Bi2Te3, S replacing Te (S_Te) (6-fold site) in a sheet, 1 in 21 by optB86b-vdW => ionization potential 5.6 eV
BiSbSe3, neutral Se monovacancy (V_Se) (next to 3 Bi and 3 Sb) in a sheet, 35-atom cell by WC (remark: doubtful) => ionization potential 5.4 eV
orthorhombic ordered Sn0.5Ge0.5N(010) surface (space group Ima2, #46), 11.5 Å film by GGA-PBEsol => ionization potential 4.5 eV
ordered Hf0.5Zr0.5O2, thin (010)-oriented layer, about 10 Å thick (on the ordered crystal's own axes) by GGA-PBEsol => ionization potential 7.1 eV
orthorhombic ordered Ge0.5Si0.5O2(010) surface (space group Cmmm, #65), 12.3 Å film by GGA-PBEsol => ionization potential 7.8 eV
PbZnS2 (space group Cm), (010) surface, 7.5 Å film by DFT-LDA (remark: doubtful: the cells may differ in a second way, such as a distortion that only some of them made, so their differences needn't come from the stated change) => ionization potential 5.5 eV
CuPt-ordered InAlP2 (space group R3m), (11-20) surface, 10.1 Å film by GGA-PBE => ionization potential 5.5 eV
hexagonal delafossite ScCuO2(11-20) surface, 6.4 Å film by r2SCAN meta-GGA => ionization potential 4.3 eV